{"compound": "ordered Zr0.5Ti0.5H", "space_group": "No. 47", "system": "hafnium-on-titanium substitution (HfTi), 1 in every 8 substituted", "method": "DFT (PBEsol)", "electronic density of states near the Fermi level (within about 0.4 eV) [states/eV per atom]": 0.598}
{"compound": "anatase-type ZrO2", "space_group": "I41/amd", "system": "(100) surface, 8.1 Å film", "method": "AM05", "remark": "doubtful: it includes the strain energy of another functional's geometry", "surface energy [J m⁻²]": 0.88, "measured": "ZrO2 (phase not stated): mean surface energy 0.6 J/m²"}